{"compound": "NbAs (niobium arsenide)", "space_group": "No. 109", "system": "freestanding (112) thin film (t = 0.68 nm), 6 atomic planes, asymmetric terminations, Nb-terminated upper surface with an ordered array of 3.2 H adatoms per nm², 300 K, current parallel to [1-10], site-projected within atomic spheres", "method": "DFT-r2SCAN", "remark": "magnetic here, unlike the bulk, perhaps spuriously; functionals differ widely on its moments; gapped, so only thermal carriers conduct and the value is very unsure", "relative contribution of adsorbed hydrogen to the ballistic conductance [%]": 0.2, "layer-resolved ballistic conductance fraction (layer 1 from the top, Nb plane) [%]": 44.2, "layer-resolved ballistic conductance fraction (layer 2 from the top, As plane) [%]": 3.9, "layer-resolved ballistic conductance fraction (layer 3 from the top, Nb plane) [%]": 21.1, "layer-resolved ballistic conductance fraction (layer 4 from the top, As plane) [%]": 2.2, "layer-resolved ballistic conductance fraction (layer 5 from the top, Nb plane) [%]": 26.1}
{"compound": "CoSi (cobalt monosilicide)", "space_group": "No. 198", "system": "freestanding (100) thin film (t = 1.75 nm), 32 atomic layers, Co/Si termination on both surfaces, each cut 0.87 Å above the next Co/Si layer, ordered N adlayer on the top surface at 5.2 atoms/nm², T = 300 K, transport along the higher-conductance in-plane <100> direction, projected onto atomic spheres", "method": "DFT-r2SCAN", "remark": "magnetic here, unlike the bulk, perhaps spuriously; functionals differ widely on its moments", "layer-resolved ballistic conductance fraction (layer 12 from the top, Co plane) [%]": 2.8, "layer-resolved ballistic conductance fraction (layer 13 from the top, Co plane) [%]": 2.6, "layer-resolved ballistic conductance fraction (layer 14 from the top, Si plane) [%]": 0.2, "layer-resolved ballistic conductance fraction (layer 15 from the top, Si plane) [%]": 0.1, "layer-resolved ballistic conductance fraction (layer 16 from the top, Co plane) [%]": 3.4, "layer-resolved ballistic conductance fraction (layer 17 from the top, Co plane) [%]": 3.0}